First-principles data

Within PBE0-D3(BJ)//ωB97X-D3(BJ), the gas-phase dissociative electron attachment e⁻ + MgH(NHMe) → Mg(NHMe) + H⁻ (remark: not checked against measurements) is found to have a thermochemical threshold energy at 0 K of 2.20 eV. Within a collision-limit estimate on r2SCAN-D4//PBE0-D3(BJ), the gas-phase reaction Mo(CO)5(CNMe) → Mo(CO)4(CNMe) + CO (CNMe: methyl isocyanide) (remark: not checked against measurements) is found to have a log10 of an upper bound on the high-pressure rate constant in s⁻¹ (200 °C) of 0.5, a log10 of an upper bound on the high-pressure rate constant in s⁻¹ (300 °C) of 3.8 and a log10 of an upper bound on the high-pressure rate constant in s⁻¹ (400 °C) of 6.1. Within HSE06-D3(BJ)//r2SCAN+rVV10, the reaction O-H* + O-Hf(NMe2)3* → (O)2Hf(NMe2)2* + HNMe2 (later ligand exchange; following O-H* + Hf(NMe2)4 → O-Hf(NMe2)3* + HNMe2; the grafted Hf is bonded to one O and one OH of the surface) on amorphous InGaZnO4 with 6.9 OH groups per square nanometer (cell cross-section 1.16 nm² parallel to the surface) (remark: r2SCAN+rVV10 missed its lab check on barriers; a lower path may exist; may be largely strain; one patch of a glass that a learned potential made) is found to have an activation barrier (from an intermediate) of 0.28 eV. Within B3LYP-D4/C-PCM, the second intermediate in the aqueous cleavage of the Si-F bond of SiH2(SiH3)-F (a cluster model of silicon after a halogen's etch) by water (3 further explicit waters, in pure water, associative path; at this point: adduct) is found to have a Si-F distance (bond to the leaving group) of 1.774 Å, a Si-O distance (new bond) of 1.889 Å and an angle between the new bond and the bond to the leaving group of 176 degrees. Within ωB97M-V/SMD//B3LYP-D4, H3O⁺-assisted Si–N scission of Si(OSiH3)(NH2)2-NHSiH3 (SiON cluster model) by HF in water (associative route in 1 M pre-associated etchant with 3 extra explicit solvent waters) (remark: this method missed its lab check; in ωB97M-V/SMD it lies below a neighboring minimum, so is no barrier from that side) is found to have a Gibbs energy of the second transition state relative to the separated reactants (2 H transfers, 25 °C) of -54.9 kJ/mol and a Gibbs energy of the fourth transition state relative to the separated reactants (H transfer, 25 °C) of -79.1 kJ/mol. HfO2 (polar orthorhombic Pca2₁) doped with Be on 3.12% of the cation sublattice and charge-balanced by vacancies on 1.56% of O sites (stress-free, Hf31BeO63 SQS supercell, one configuration) was studied in r2SCAN+rVV10, where its mean Bader charge of Be equals 1.76 e, its mean Bader charge of Hf equals 2.73 e and its mean Bader charge of O equals -1.37 e. Within PBEsol, the band of the antisymmetric N-H stretch of weakly hydrogen-bonded NH2 bonded to Si (4 modes per cell) at the reacting site before the step N-MoF5* + N2H4 → N-MoF4(NHNH2)* + HF (earlier: MoF6 binds at N-H and loses F as HF; one surface proton had also moved) on β-Si3N4(0001) with 6.0 NH2 and 6.0 NH per nm² (1.5 nm² cell) (remark: such values missed their lab check in r2SCAN+rVV10) is found to have a harmonic wavenumber (intensity-weighted mean) of 3514 cm-1. An O atom (bonded to 2 In and 1 Zn; to 2 In and 2 Zn without the defect; 2.30 Å from the defect) at an O vacancy holding one H (charge +1; as H on metal; the missing O was bonded to 3 In and 1 Zn; nearest metals Zn at 2.0 Å, In at 2.1 Å, In at 2.2 Å, In at 2.7 Å and Zn at 2.8 Å) in amorphous oxide of In and Zn in the atomic ratio 1:3 was studied in r2SCAN (remark: not checked against measurements; a learned potential made the glass; without the cell's charged background, about 0.2 eV higher per unit of positive charge; with the core hole its sign may differ), where its initial-state O 1s binding-energy shift (relative to its element's mean in the defect-free film) equals 0.22 eV and its initial-state O 1s binding-energy shift (relative to the same atom without the defect) equals 0.04 eV. N on O's site next to a vacancy of O in MgO (Fm-3m) (charge +1, atom: Mg with 4 O at 1.98 to 2.13 Å and 1 N at 2.03 Å, 2.0 Å from the defect) was studied in HSE06 ΔSCF on r2SCAN geometries (remark: such values missed their lab check, which had only other elements; the frozen core may make Mg's shifts 10 to 20% too large), where its core-level Mg 2p binding-energy shift (relative to the perfect crystal) equals -0.04 eV. Within a collision-limit estimate on ωB97M-V//PBE0-D3(BJ), the gas-phase reaction PtCl2(cod) → PtCl2 + cod (cod: 1,5-cyclooctadiene) (remark: not checked against measurements; spin-orbit coupling is treated only roughly) is found to have a log10 of an upper bound on the high-pressure rate constant in s⁻¹ (200 °C) of -14.0, a log10 of an upper bound on the high-pressure rate constant in s⁻¹ (300 °C) of -8.2 and a log10 of an upper bound on the high-pressure rate constant in s⁻¹ (400 °C) of -4.1. Within optB88-vdW//rev-vdW-DF2, dissociation of adsorbed O2 into 2 adsorbed O atoms on Co/Si-terminated CoSi2(110) (remark: the same calculation in rev-vdW-DF2 missed its lab check; it probably has a faster way to split) is found to have an activation barrier from the adsorbed reactant of 0.01 eV and an energy of the transition state relative to the gas-phase reactant of -3.16 eV. the C + Y system (two neutral atoms in free space) (lowest-energy state found, classical scattering from the repulsive branch, as a function of c.m. collision energy) was studied in scalar-relativistic ωB97M-V (remark: not checked against measurements), where its momentum-transfer cross section (at 100 eV) equals 2.48 Å², its momentum-transfer cross section (at 300 eV) equals 1.45 Å², its momentum-transfer cross section (at 1000 eV) equals 0.663 Å² and its momentum-transfer cross section (at 3000 eV) equals 0.285 Å². an isolated pair of neutral Mn and Te atoms (lowest electronic state found, relative to the separate atoms) was studied in scalar-relativistic ωB97M-V (remark: not checked against measurements), where its interaction energy (0.7 Å apart) equals 639.6 eV, its interaction energy (0.8 Å apart) equals 399.0 eV, its interaction energy (0.9 Å apart) equals 258.3 eV, its interaction energy (1 Å apart) equals 168.6 eV, its interaction energy (1.1 Å apart) equals 109.3 eV and its interaction energy (1.2 Å apart) equals 71.43 eV. a free-standing brookite TiO2(001) slab with 6 cation layers (clean surfaces, biaxial strain ε = +2%, indices of the 9.2 × 5.4 × 5.1 Å bulk cell) was studied in r2SCAN on r2SCAN+rVV10 geometries (remark: not checked against measurements), where its surface energy (mean of both faces, relative to the equally strained crystal) equals 1.04 J/m² and its magnitude of the difference between its faces' vacuum levels equals 0.00 eV. Within HSE06 on r2SCAN+rVV10 geometries, polar orthorhombic (Pca21) ZrO2 with Y on 6.25% of the cation sites and Nb on 6.25% of the cation sites ((001) film at +2% biaxial strain, one quasi-random Zr28Y2Nb2O64 cell) (remark: not checked against measurements) is found to have a theoretical band gap (counting any defect levels) of 4.71 eV. A Sn vacancy in rutile stannic oxide (charge -2, spin 1, about Ci symmetry, nucleus: Sn with 6 O at 2.06 to 2.08 Å, 3.57 Å from the atom with the most spin, mean of 2 alike) was studied in PBEsol on HSE06 geometries (remark: this charge is never the stable one), where its net spin on the atom (in its Voronoi cell) equals -0.001 electrons. Within binary-encounter-Bethe (BEB) theory on Hartree-Fock orbitals with an ωB97M-V threshold, gaseous SFBr (name: bromofluorosulfur) (remark: not checked against measurements) is found to have an electron-impact ionization rate coefficient (Maxwellian electrons, kT = 2 eV) of 2.2e-16 m³/s, an electron-impact ionization rate coefficient (Maxwellian electrons, kT = 3 eV) of 1.7e-15 m³/s, an electron-impact ionization rate coefficient (Maxwellian electrons, kT = 5 eV) of 1.1e-14 m³/s and an electron-impact ionization rate coefficient (Maxwellian electrons, kT = 10 eV) of 5.5e-14 m³/s. Within transition-state theory on r2SCAN+rVV10, the reaction [O]* + Mo(NtBu)2(NMe2)2 → NMe2* + [O]Mo(NtBu)2(NMe2) (Mo(NtBu)2(NMe2)2 = bis(tert-butylimido)bis(dimethylamido)molybdenum) at a full inhibitor layer of acetic acid (bound by AcOH → C2H3O* + O* + ½ H2; 3.9 per nm²) on bare Mo(110) (1.54 nm² cell, gas at 10 Pa) (remark: not checked against measurements; no saddle was found; the products lie above the transition state; with estimated vibrations) is found to have a log10 of the net rate per site in s⁻¹, ignoring competing reactions (150 °C) of -29.2, a log10 of the net rate per site in s⁻¹, ignoring competing reactions (250 °C) of -23.1 and a log10 of the net rate per site in s⁻¹, ignoring competing reactions (350 °C) of -19.1. Within r2SCAN-D4//ωB97X-D3(BJ), gaseous MgH(vinyl) (name: hydrido(vinyl)magnesium) (remark: not checked against measurements) is found to have a vertical ionization energy of 8.81 eV, an adiabatic ionization energy of 8.32 eV, an adiabatic electron affinity of 0.34 eV and an anion vertical detachment energy of 0.80 eV. The reaction BH3(g) → BH2* + H* (dissociative adsorption) at neighbouring atoms of two dimers in one row (bare Ge and bare Ge) on clean Si(001)-2×1 (2.36 nm² cell) was studied in transition-state theory on rev-vdW-DF2//r2SCAN+rVV10 (remark: r2SCAN+rVV10 missed its lab check on barriers; a higher saddle may lie on the way), where its log10 of the rate of crossing the barrier in s⁻¹ (from the gas at 1 Torr, per free site, 1000 °C) equals 4.8, its log10 of the rate constant of crossing the barrier in s⁻¹ (from the adsorbed state, 400 °C) equals 5.9, its log10 of the rate constant of crossing the barrier in s⁻¹ (from the adsorbed state, 600 °C) equals 7.6, its log10 of the rate constant of crossing the barrier in s⁻¹ (from the adsorbed state, 800 °C) equals 8.7 and its log10 of the rate constant of crossing the barrier in s⁻¹ (from the adsorbed state, 1000 °C) equals 9.4. Ir (fcc) sigma-9 (114)[1-10] symmetric tilt boundary containing Cl (area per solute atom of 1.25 nm²) was studied in RPBE (remark: only its sign in r2SCAN was checked against measurements; the parted cell's thin grains changed as it relaxed), where its Rice-Wang change in the work of separation per solute atom (negative if embrittling) (solute at its most stable site on either fracture surface) equals -4.55 eV. Within scalar-relativistic r2SCAN, the Li + K system (two neutral atoms in free space) (lowest electronic state found, classical scattering, repulsive part of the potential, K projectile on a stationary Li target, lab-frame energy) (remark: not checked against measurements) is found to have a nuclear stopping cross section (at 663 eV) of 296 eV Å², a nuclear stopping cross section (at 1990 eV) of 387 eV Å², a nuclear stopping cross section (at 6634 eV) of 480 eV Å² and a nuclear stopping cross section (at 19901 eV) of 468 eV Å². Within PBEsol, a cluster of 4 W atoms on adsorbate-free tetragonal W2N(001) isostructural with β-Mo2N (adsorption only, no surface reaction) (remark: the same calculation in r2SCAN+rVV10 missed its lab check; rests on an intact structure that is metastable against reacting with the surface; the surface is metastable, as it has a lower form) is found to have an energy of the heaped or upright form less the flat-lying form of 1.43 eV. Within RPBE on r2SCAN geometries, Na migration by the vacancy mechanism in TaSi2 (P6222) (on Si's site, paired with a vacancy of Si) (remark: the same calculation in r2SCAN missed its lab check) is found to have an activation energy of diffusion at a fixed vacancy concentration of 0.86 eV.